cubic LaRhTe (space group F-43m)
functional: LDA
bulk modulus: 105 GPa

tetragonal ScZrAl (space group I4mm)
functional: r2SCAN
bulk modulus: 88 GPa

SnHgNa₂SSe₃ (space group Cm)
functional: PBEsol
bulk modulus: 23 GPa

tetragonal Ag<sub>2</sub>AsPN<sub>4</sub> (space group I-4)
functional: optB88-vdW
bulk modulus: 144 GPa